Si-terminated PtSi(011) with one Si atom in the surface plane replaced by Hf (shortest axis b, longest axis c) was studied in BEEF-vdW on rescaled rev-vdW-DF2 geometries (remark: the same calculation in rev-vdW-DF2 missed its lab check on pure metals), where its substitution energy (Hf taken from solid Hf, Si returned to solid Si) equals 0.39 eV and its segregation energy (from the like site 5.1 Å deep, negative if this site is favored) equals 0.17 eV. Within r2SCAN+rVV10 on rescaled rev-vdW-DF2 geometries, magnesium replacing one host atom in the outermost plane of the titanium (0001) surface (remark: the same calculation in rev-vdW-DF2 missed its lab check on pure metals; magnetic, but relaxed without spin; run without spin, though it may be magnetic) is found to have a substitution energy (Mg taken from solid Mg, Ti returned to solid Ti) of -0.49 eV. Within rev-vdW-DF2, Si-terminated Mo3Si(110) with one Mo atom 2.4 Å below the surface replaced by Ru (remark: this method missed its lab check on pure metals) is found to have a substitution energy (Ru taken from solid Ru, Mo returned to solid Mo) of 0.33 eV and a segregation energy (from the like site 4.1 Å deep, negative if this site is favored) of -0.14 eV. Within BEEF-vdW on rescaled rev-vdW-DF2 geometries, B in place of one Ti atom 4.5 Å below the Si-terminated C49-TiSi2(021) surface (axes a < c < b, B relaxes off the site) (remark: the same calculation in rev-vdW-DF2 missed its lab check on pure metals; the real surface would probably be partly covered by its own adatoms; a host atom moved far off its site) is found to have a substitution energy (B taken from gaseous BH3 minus 3/2 H2, Ti returned to solid Ti) of 3.30 eV. Within RPBE on rescaled rev-vdW-DF2 geometries, B substituting for one Cu atom at a depth of 1.8 Å in Cu(100) (remark: the same calculation in rev-vdW-DF2 missed its lab check on pure metals) is found to have a substitution energy (B taken from gaseous BH3 minus 3/2 H2, Cu returned to solid Cu) of 0.75 eV and a segregation energy (from the like site 5.4 Å deep, negative if this site is favored) of -0.31 eV. Ir in place of one Mo atom 3.1 Å below the Si-terminated tetragonal MoSi2(112) surface was studied in rev-vdW-DF2 (remark: this method missed its lab check on pure metals), where its substitution energy (Ir taken from solid Ir, Mo returned to solid Mo) equals 0.23 eV and its segregation energy (from the like site 5.0 Å deep, negative if this site is favored) equals -0.22 eV. Within r2SCAN+rVV10 on rescaled rev-vdW-DF2 geometries, sulfur replacing one host atom in the outermost plane of the rhodium (110) surface (remark: the same calculation in rev-vdW-DF2 missed its lab check on pure metals) is found to have a substitution energy (S taken from gaseous H2S minus H2, Rh returned to solid Rh) of -1.68 eV and a segregation energy (from the like site 5.2 Å deep, negative if this site is favored) of -2.62 eV. P in place of one Co atom 3.8 Å below the Si-terminated CoSi2(111) surface was studied in rev-vdW-DF2 (remark: this method missed its lab check on pure metals; the thin clean slab is slightly more stable with its upper planes slid), where its substitution energy (P taken from gaseous PH3 minus 3/2 H2, Co returned to ferromagnetic solid Co) equals 1.27 eV. Within RPBE on rescaled rev-vdW-DF2 geometries, Cl in place of one Ru atom 2.3 Å below the Ru(10-11) surface (remark: the same calculation in rev-vdW-DF2 missed its lab check on pure metals) is found to have a substitution energy (Cl taken from gaseous HCl minus ½ H2, Ru returned to solid Ru) of 5.07 eV and a segregation energy (from the like site 4.4 Å deep, negative if this site is favored) of 0.20 eV. Within r2SCAN+rVV10 on rescaled rev-vdW-DF2 geometries, O_Cu in CuAl2(001) (θ phase, Al-terminated, site depth 1.0 Å) (O moves off-site on relaxation) (remark: the same calculation in rev-vdW-DF2 missed its lab check on pure metals) is found to have a substitution energy (O taken from gaseous H2O minus H2, Cu returned to solid Cu) of -1.07 eV. Within rev-vdW-DF2, one chlorine atom incorporated on the nickel sublattice of NiSi at 4.0 Å below the Ni/Si-terminated (111) face (b < a < c setting, Cl relaxes off-site) (remark: this method missed its lab check on pure metals; metastable, as a structure with a displaced host atom lies over 1 eV lower) is found to have a substitution energy (Cl taken from gaseous HCl minus ½ H2, Ni returned to ferromagnetic solid Ni) of 4.81 eV. Within r2SCAN+rVV10 on rescaled rev-vdW-DF2 geometries, In in place of one W atom in the top plane of the W(100) surface (remark: the same calculation in rev-vdW-DF2 missed its lab check on pure metals) is found to have a substitution energy (In taken from gaseous InH3 minus 3/2 H2, W returned to solid W) of -3.49 eV and a segregation energy (from the like site 4.6 Å deep, negative if this site is favored) of -3.63 eV.